Simulation summary

DFT (r2SCAN) predicts that a Cr atom occupying a Si lattice site in α-Si$_{3}$N$_{4}$ [P31c] (on the 6c site with 4 N neighbours at a mean 1.74 Å) has a μ_Cr in the PAW sphere at defect charge state q = -1 of 2.52 μ_B.
DFT (r2SCAN) gives the Cr interstitial in B1 N1 [F$\bar{4}$3m] (remark: a lower state may be missing) a μ_Cr in the PAW sphere at defect charge state q = +1 of 0.74 μ_B.
DFT (r2SCAN) gives the Cr interstitial in tetragonal PbTiO$_{3}$ (remark: a lower state may be missing; this charge state isn't settled) a μ_Cr in the PAW sphere at defect charge state q = 0 of 2.45 μ_B.
DFT (r2SCAN) predicts that interstitial Cr in alpha-Ga2O3 [R-3c] (remark: a lower state may be missing) has a μ_Cr in the PAW sphere at defect charge state q = +4 of 1.86 μ_B, a μ_Cr in the PAW sphere at defect charge state q = +3 of 2.57 μ_B and a μ_Cr in the PAW sphere at defect charge state q = +2 of 1.84 μ_B.
DFT (r2SCAN) gives Cr on Hf's site in HfO2 [P42/nmc] (remark: this charge state isn't settled) a μ_Cr in the PAW sphere at defect charge state q = +1 of 0.96 μ_B, a μ_Cr in the PAW sphere at defect charge state q = 0 of 1.81 μ_B, a μ_Cr in the PAW sphere at defect charge state q = -1 of 2.66 μ_B and a μ_Cr in the PAW sphere at defect charge state q = -2 of 3.37 μ_B.
DFT (r2SCAN) predicts that a Cr atom occupying a Hf lattice site in ordered Hf$_{0.5}$Zr$_{0.5}$O$_{2}$ [P2$_{1}$] (an ordered alloy) has a μ_Cr in the PAW sphere at defect charge state q = 0 of 1.93 μ_B, a μ_Cr in the PAW sphere at defect charge state q = -1 of 2.66 μ_B and a μ_Cr in the PAW sphere at defect charge state q = -2 of 3.34 μ_B.
DFT (r2SCAN) gives Cr on Al's site in alpha-Al2O3 [R-3c] a μ_Cr in the PAW sphere at defect charge state q = +2 of 1.15 μ_B, a μ_Cr in the PAW sphere at defect charge state q = +1 of 1.86 μ_B, a μ_Cr in the PAW sphere at defect charge state q = 0 of 2.63 μ_B, a μ_Cr in the PAW sphere at defect charge state q = -1 of 3.35 μ_B and a μ_Cr in the PAW sphere at defect charge state q = -2 of 3.86 μ_B.
DFT (r2SCAN) gives a Cr atom occupying a Ta lattice site in B-Ta$_{2}$O$_{5}$ a μ_Cr in the PAW sphere at defect charge state q = -2 of 2.58 μ_B.
DFT (r2SCAN) gives the Cr interstitial in 4H-SiC (remark: a lower state may be missing) a μ_Cr in the PAW sphere at defect charge state q = +1 of 0.78 μ_B.